First-principles data

According to DFT-PBEsol, randomly distributed Ru_Cu substitutional defects in copper dialuminide (CuAl2) (space group I4/mcm, #140) (9% of Cu sites, equivalent to 2.9 per 100 total lattice sites) has a shortest distance from Ru to the nearest Ru of 2.62 Å, a shortest distance from Ru to the nearest Cu of 2.46 Å, a shortest distance from Ru to the nearest Al of 2.50 Å, a shortest distance from Cu to the nearest Cu of 2.31 Å, a shortest distance from Cu to the nearest Al of 2.51 Å and a shortest distance from Al to the nearest Al of 2.69 Å.